r2SCAN meta-GGA predicts that monoclinic InCu₃Se₂ (space group C2/m) has an atomic volume of 20 Å^3/atom.
DFT (PBEsol) predicts that tetragonal ordered Fe₃Ga₀.₅Al₀.₅ (space group P4/mmm) has an elastic modulus C13 of 172.8 GPa, an elastic modulus C33 of 206.1 GPa, an elastic modulus C44 of 139.5 GPa, a highest spin magnetic moment among all atomic sites of 2.329 μB and a Poisson's ratio (Hill) of 0.347.
r2SCAN meta-GGA predicts that trigonal Ir₃RhPt₂ (space group P3m1) has an atomic volume of 15 Å^3/atom.
optB86b-vdW gives Mg5BeNiS8 (space group Immm) a calculated min. direct gap of 0.584 eV.
BLYP predicts that orthorhombic NiPt (space group Amm2) (+1% [001] uniaxial strain) has a total magnetic moment per atom of 0.6 μB/atom. When unstrained NiPt (disordered, Fm-3m) is measured, the saturation moment per atom is 0.25 μB (disordered, vibrating sample magnetometer).
BLYP predicts that monoclinic V₂Ni₇ (space group C2/m) (at the lattice parameters of Ta₂Ni₇) has a calculated energy band gap of 0.0 eV.
OFR2 predicts that YAlSi2 (space group P-3m1) has an atomic volume of 19 Å^3/atom.
HSE06 hybrid DFT gives rhombohedral MgIn₂HfO₆ (space group R3̄) a formation enthalpy of -2.4 eV/atom.
revM06 predicts that trigonal CaNa₂Se₂ (space group P3̄m1) has a calculated min. direct gap of 4.744 eV.
DFT (PBEsol) predicts that hexagonal CsIBr₂ (space group P6₃/mmc) has an electron band mass of 0.98 mₑ.
HSE06 hybrid DFT gives TaMoN2 (space group Pmma) an atomic volume of 10 Å^3/atom.
r2SCAN meta-GGA gives Ti2N2S (space group Cmc21) (+1% uniaxial strain along [001]) a length of lattice vector a of 11.39 Å, a lattice constant b of 5.917 Å, a lattice constant c of 5.385 Å, a crystallographic density Dx of 2.852 g/cm^3, a nearest-neighbor distance averaged over all atoms of 1.974 Å and a minimum first-shell distance around Ti of 1.896 Å.